{"formula": "nickel germanide (NiGe)", "sg": "P4/nmm", "case": "(001) surface plane, 14.4 Å thick", "xc": "HSE06 hybrid DFT", "remark": "doubtful", "density of states within about 0.2 eV of the Fermi level [states/eV per atom]": 0.413}
{"formula": "TaNb2Mo3", "sg": "P4/mmm", "case": "(110) surface, 4.5 Å film", "xc": "r²SCAN+SOC", "density of states within about 0.2 eV of the Fermi level [states/eV per atom]": 1.219}
{"formula": "intermetallic MnFe2Pt8", "sg": "C2/m", "case": "(100) surface plane, 13.3 Å thick", "xc": "DFT-LDA", "density of states within about 0.2 eV of the Fermi level [states/eV per atom]": 1.046, "spin polarisation near the Fermi level [%]": -12.96, "largest spin moment on one atom [μB]": 3.624}
{"formula": "calcium indium antimonide (Ca4InSb)", "sg": "P4/mmm", "xc": "GGA-PBEsol", "density of states within about 0.2 eV of the Fermi level [states/eV per atom]": 0.405, "shear modulus (Hill average) [GPa]": 18.02, "Young's modulus (Hill average) [GPa]": 45.28, "elastic constant C11 [GPa]": 52.03, "elastic constant C12 [GPa]": 25.75, "elastic constant C13 [GPa]": 15.54}
{"formula": "intermetallic SrCaAuAl", "sg": "Amm2", "case": "(110) surface plane, 6.2 Å thick", "xc": "r²SCAN+D3(BJ)+SOC", "density of states within about 0.2 eV of the Fermi level [states/eV per atom]": 0.797}
{"formula": "intermetallic Nb4Mo", "sg": "I4/m", "xc": "HSE06 hybrid DFT", "density of states within about 0.2 eV of the Fermi level [states/eV per atom]": 0.970}
{"formula": "uranium ruthenium boride (URuB4)", "sg": "Cmmm", "case": "(010) surface plane, 14.0 Å thick", "xc": "HISS", "density of states within about 0.2 eV of the Fermi level [states/eV per atom]": 0.198}
{"formula": "Ti4Pd", "sg": "I4/mmm", "case": "(101) surface, 9.1 Å film", "xc": "r2SCAN meta-GGA", "density of states within about 0.2 eV of the Fermi level [states/eV per atom]": 1.273}
{"formula": "Zr3C2N", "case": "(10-10) film, slab thickness ca. 8 Å, Miller indices {211} referred to the underlying cubic lattice", "xc": "r2SCAN meta-GGA", "density of states within about 0.2 eV of the Fermi level [states/eV per atom]": 0.578}
{"formula": "B2 TlLi", "xc": "DFT-LDA", "density of states within about 0.2 eV of the Fermi level [states/eV per atom]": 0.348, "mean Fermi velocity [10⁵ m/s]": 12.94}
{"formula": "Mg2Y3", "sg": "P4/mmm", "case": "(101) surface, 10.9 Å film", "xc": "HSE12s", "density of states within about 0.2 eV of the Fermi level [states/eV per atom]": 1.112}
{"formula": "Co3NiCu2", "sg": "P-6m2", "xc": "GGA-PBEsol", "density of states within about 0.2 eV of the Fermi level [states/eV per atom]": 0.938, "spin polarisation near the Fermi level [%]": -54.79, "shear modulus (Hill average) [GPa]": 79.47, "Young's modulus (Hill average) [GPa]": 211.9, "elastic constant C11 [GPa]": 338.4, "elastic constant C12 [GPa]": 194.6}
{"formula": "intermetallic TaSn", "sg": "P213", "case": "(001) surface plane, 13.5 Å thick", "xc": "DFT-LDA", "density of states within about 0.2 eV of the Fermi level [states/eV per atom]": 0.514}
{"formula": "intermetallic Ni2AgCu5", "sg": "Pmm2", "xc": "HSE06 hybrid DFT", "density of states within about 0.2 eV of the Fermi level [states/eV per atom]": 0.311}
{"formula": "Sn2Se3", "sg": "P-3m1", "case": "sheet, 2 layers", "xc": "rev-vdW-DF2", "density of states within about 0.2 eV of the Fermi level [states/eV per atom]": 0.410}
{"formula": "Nb2VC2", "sg": "C2/m", "case": "(001) surface, 22.1 Å film", "xc": "GGA-PBEsol", "density of states within about 0.2 eV of the Fermi level [states/eV per atom]": 0.568}
{"formula": "D022 Ni3W", "case": "(100) surface plane, 5.3 Å thick", "xc": "mBEEF", "density of states within about 0.2 eV of the Fermi level [states/eV per atom]": 1.057}
{"formula": "ytterbium nickel phosphide (YbNi4P2)", "sg": "P42/mnm", "case": "(001) surface plane, 5.3 Å thick", "xc": "r²SCAN+rVV10", "density of states within about 0.2 eV of the Fermi level [states/eV per atom]": 1.100}
{"formula": "barium lanthanum sulfide (Ba3LaS4)", "sg": "P2/c", "case": "(110) surface plane, 11.1 Å thick", "xc": "HISS", "density of states within about 0.2 eV of the Fermi level [states/eV per atom]": 0.290}
{"formula": "AlFeMnMoV", "sg": "R3m", "case": "(11-20) surface plane, 6.1 Å thick", "xc": "GGA-PBEsol", "density of states within about 0.2 eV of the Fermi level [states/eV per atom]": 1.019}
{"formula": "intermetallic Y3Rh2In", "sg": "P4/mmm", "case": "(110) surface plane, 9.5 Å thick", "xc": "rev-vdW-DF2", "remark": "doubtful", "density of states within about 0.2 eV of the Fermi level [states/eV per atom]": 0.782}
{"formula": "RuIrO4", "sg": "I41md", "case": "(110) surface, 11.2 Å film", "xc": "MS-B86bl", "density of states within about 0.2 eV of the Fermi level [states/eV per atom]": 0.615}
{"formula": "intermetallic MnAu8Cu2", "case": "(110) film, about 8 Å thick, orientation given in the ordered crystal's axes, with palladium in place of the outermost gold", "xc": "GGA-PBEsol", "density of states within about 0.2 eV of the Fermi level [states/eV per atom]": 0.305}
{"formula": "ordered Hf0.5Ti0.5NbGe", "sg": "I4mm", "xc": "GGA-PBEsol", "density of states within about 0.2 eV of the Fermi level [states/eV per atom]": 0.501}
{"formula": "intermetallic Ni2AuCu", "sg": "I-4m2", "case": "(100) surface plane, 5.5 Å thick", "xc": "GGA-PBEsol", "density of states within about 0.2 eV of the Fermi level [states/eV per atom]": 1.383, "largest spin moment on one atom [μB]": 0.544}
{"formula": "intermetallic IrAl2", "sg": "P-62m", "case": "(10-10) surface plane, 12.3 Å thick", "xc": "HISS", "density of states within about 0.2 eV of the Fermi level [states/eV per atom]": 0.242}
{"formula": "intermetallic Co3Zn", "sg": "P-6m2", "case": "(11-20) surface plane, 6.3 Å thick", "xc": "HSE06 hybrid DFT", "remark": "doubtful: the cells may be in different spin or electronic states, so their differences needn't come from the stated change", "density of states within about 0.2 eV of the Fermi level [states/eV per atom]": 0.267, "spin polarisation near the Fermi level [%]": 8.67, "largest spin moment on one atom [μB]": 2.130}
{"formula": "Ir3Co4Pt", "sg": "P4mm", "case": "(110) surface, 9.3 Å film", "xc": "GGA-PBEsol", "density of states within about 0.2 eV of the Fermi level [states/eV per atom]": 1.494, "spin polarisation near the Fermi level [%]": -16.39, "largest spin moment on one atom [μB]": 1.858}
{"formula": "intermetallic Fe4IrAl5", "case": "(110) film, ≈8 Å thick, Al → In substitution at the outermost Al sites", "xc": "BEEF-vdW", "density of states within about 0.2 eV of the Fermi level [states/eV per atom]": 0.802, "spin polarisation near the Fermi level [%]": -31.56, "largest spin moment on one atom [μB]": 2.189}
{"formula": "yttrium scandium arsenide (YScAs)", "sg": "P4/nmm", "case": "(101) surface plane, 14.4 Å thick", "xc": "HISS", "density of states within about 0.2 eV of the Fermi level [states/eV per atom]": 0.619}
{"formula": "scandium palladium silicide (ScPdSi)", "case": "(11-20) film, thickness t ≈ 11 Å (ordered-cell indices)", "xc": "vdW-DF3-opt1", "density of states within about 0.2 eV of the Fermi level [states/eV per atom]": 0.535}
{"formula": "intermetallic Ti3FeIr2", "sg": "P4/mmm", "xc": "HSE06 hybrid DFT", "density of states within about 0.2 eV of the Fermi level [states/eV per atom]": 0.395}